First-principles data

Crystal & System & Method & Remark & Result \\
\hline
sodium–indium neutral-atom pair in isolation & state: lowest found, energy reference: free atoms & scalar-relativistic MP2 & not checked against measurements & pair potential V(r) at r = 1.8 Å 4.475 eV; pair potential V(r) at r = 2 Å 2.229 eV; pair potential V(r) at r = 2.2 Å 0.930 eV; pair potential V(r) at r = 2.4 Å 0.205 eV; pair potential V(r) at r = 2.6 Å -0.180 eV \\
zinc–arsenic neutral-atom pair in isolation & state: lowest found, energy reference: free atoms & scalar-relativistic CCSD(T) & not checked against measurements & pair potential V(r) at r = 1.1 Å 63.50 eV; pair potential V(r) at r = 1.2 Å 40.24 eV; pair potential V(r) at r = 1.3 Å 25.82 eV; pair potential V(r) at r = 1.4 Å 16.61 eV; pair potential V(r) at r = 1.5 Å 10.62 eV; pair potential V(r) at r = 1.6 Å 6.693 eV \\
an isolated pair of neutral He and N atoms & lowest electronic state found, relative to the separate atoms & scalar-relativistic Hartree-Fock & not checked against measurements & pair potential V(r) at r = 2 Å 0.320 eV; pair potential V(r) at r = 2.2 Å 0.152 eV; pair potential V(r) at r = 2.4 Å 0.071 eV; pair potential V(r) at r = 2.6 Å 0.033 eV \\
magnesium–cadmium neutral-atom pair in isolation & state: lowest found, energy reference: free atoms & scalar-relativistic Hartree-Fock & not checked against measurements & pair potential V(r) at r = 1.8 Å 6.304 eV; pair potential V(r) at r = 2 Å 3.859 eV; pair potential V(r) at r = 2.2 Å 2.333 eV; pair potential V(r) at r = 2.4 Å 1.399 eV; pair potential V(r) at r = 2.6 Å 0.861 eV; pair potential V(r) at r = 2.8 Å 0.554 eV \\
an isolated pair of neutral C and Lu atoms & lowest electronic state found, relative to the separate atoms & scalar-relativistic Hartree-Fock & not checked against measurements & pair potential V(r) at r = 1.1 Å 24.97 eV; pair potential V(r) at r = 1.2 Å 15.29 eV; pair potential V(r) at r = 1.3 Å 9.462 eV; pair potential V(r) at r = 1.4 Å 5.738 eV; pair potential V(r) at r = 1.5 Å 3.241 eV; pair potential V(r) at r = 1.6 Å 1.394 eV \\
an isolated pair of neutral Be and Cs atoms & lowest electronic state found, relative to the separate atoms & scalar-relativistic MP2 & not checked against measurements & pair potential V(r) at r = 0.125 Å 10002.3 eV; pair potential V(r) at r = 0.15 Å 7309.8 eV; pair potential V(r) at r = 0.2 Å 4296.2 eV; pair potential V(r) at r = 0.25 Å 2696.9 eV; pair potential V(r) at r = 0.3 Å 1785.6 eV; pair potential V(r) at r = 0.35 Å 1245.3 eV \\
bromine–platinum neutral-atom pair in isolation & state: lowest found, energy reference: free atoms & scalar-relativistic r²SCAN & not checked against measurements & pair potential V(r) at r = 0.35 Å 9320.0 eV; pair potential V(r) at r = 0.4 Å 6412.2 eV; pair potential V(r) at r = 0.45 Å 4522.9 eV; pair potential V(r) at r = 0.5 Å 3219.4 eV; pair potential V(r) at r = 0.6 Å 1694.4 eV; pair potential V(r) at r = 0.7 Å 964.5 eV \\
an isolated pair of neutral H and Rh atoms & lowest electronic state found, relative to the separate atoms & scalar-relativistic CCSD(T) & not checked against measurements & pair potential V(r) at r = 1.2 Å -1.355 eV; pair potential V(r) at r = 1.3 Å -2.327 eV \\